{"compound": "ScNiCu", "space_group": "Cmcm", "method": "DFT-r2SCAN", "E_form [eV/atom]": -0.37}
{"compound": "GaGe2SbSe5", "space_group": "P3m1", "method": "rVV10", "E_form [eV/atom]": -0.28}
{"compound": "SrCuInS3", "space_group": "Cmcm", "method": "DFT (LDA)", "remark": "doubtful: it includes the strain energy of another functional's geometry", "E_form [eV/atom]": -1.09}
{"compound": "AgTaNb2W4", "space_group": "C2/m", "method": "DFT-HSE06", "remark": "doubtful: it includes the strain energy of another functional's geometry", "E_form [eV/atom]": 0.25}
{"compound": "Ta2VSi6", "space_group": "C222", "method": "OFR2", "remark": "doubtful: it includes the strain energy of another functional's geometry", "E_form [eV/atom]": -0.42}
{"compound": "Hf2TiSiC4", "space_group": "P3m1", "method": "MACE-MPA-0+D3(BJ) (machine-learned potential)", "remark": "doubtful: it relaxed to a cell whose proportions differ from the given one's by over 8%", "E_form [eV/atom]": -0.12}
{"compound": "K2AsBr5", "space_group": "C2", "method": "MACE-MPA-0 (machine-learned potential)", "E_form [eV/atom]": -1.26}
{"compound": "cobalt digermanide", "space_group": "Fm-3m", "method": "DFT-PBEsol", "E_form [eV/atom]": -0.21}